Computed values

Calculations on WTa3Ti2 (P-1, no. 2) with r²SCAN yield an elastic constant (C24) of -5.1 GPa, an elastic constant (C25) of -1.1 GPa, an elastic constant (C26) of -11.4 GPa, an elastic constant (C34) of -1.2 GPa, an elastic constant (C35) of -1.9 GPa and an elastic constant (C36) of 6.1 GPa.